{"compound": "non-crystalline In-Zn oxide of metal composition In:Zn = 2:1", "system": "O atom (neighbours In at 2.08 Å (which has 5 O), In at 2.12 Å (6 O), In at 2.18 Å (6 O)), sample 8, generated by quenching, no defect introduced, smeared by 1 eV, energy axis anchored to the peak position measured for ZnO", "method": "LAK with a full core hole on r2SCAN geometries", "remark": "not checked against measurements; a learned potential made the glass", "O K-edge XAS peak cross-section (1st of 2 peaks) [Mb]": 0.96, "absolute height of the 2nd of 2 peaks in the oxygen K-edge absorption spectrum [Mb]": 0.64}